Calculations on the band of the umbrella of CH3 bonded to N (6 modes per cell) at the reacting site after the step N-H* + Hf(NMe2)4 → N-Hf(NMe2)3* + HNMe2 on β-Si3N4(10-10) with 4.5 NH2 and 4.5 NH per nm² (1.3 nm² cell) with r²SCAN+rVV10 (remark: not checked against measurements; the product may have lower forms) yield an infrared intensity per cell for polarization perpendicular to the surface of 2.7 km/mol. With r2SCAN meta-GGA, we obtain for a free-standing [2-1-10] nanowire (d = 1.03 nm) of titanium (space group P6$_3$/mmc) (14 atoms per unit cell) (remark: a lower magnetic state may have been missed; magnetic here, unlike the bulk, perhaps spuriously) a max. site magnetic moment of 1.18 μ_B, a minimum atomic magnetic moment m$_{min}$ (negative when opposite to the largest moment) of -0.98 μ_B and a sum of local magnetic moments per 14-atom cell of 3.65 μ_B. Calculations on the reaction HCl(g) → HCl(surface, split or whole) on (2×1) Ge(100) with H on every dimer atom, one each, plus 1.6 adsorbed HCl per nm² (surface unit cell of 1.28 nm²) with rev-vdW-DF2//r²SCAN+rVV10 (remark: r2SCAN+rVV10 missed its lab check on metals; a rebuilt layer, which a real surface needn't reach) yield an average ΔE of reaction over the coverage range from zero to the present coverage of -0.64 eV and a mean energy of reaction for raising the coverage from 0.8 per nm² to this value of -0.67 eV. With r²SCAN+rVV10, we obtain for the band of the symmetric Si-Cl stretch of Cl bonded to Si (mixed with the Hf-O stretch of O bonded to Hf and Si; Si-Si stretch of Si bonded to three Cl and Si; the higher in wavenumber of 2 such; one mode per cell) at the reacting site after the step O-H* + Si2Cl6 → O-Si(SiCl3)Cl2* + HCl (SiCl3 = trichlorosilyl) on hydroxylated monoclinic HfO$_2$(-111) with terminal and bridging OH densities of 2.3 and 2.3 nm⁻² respectively (1.3 nm² supercell) (remark: not checked against measurements; the product may have lower forms) an infrared intensity per cell for polarization perpendicular to the surface of 96 km/mol.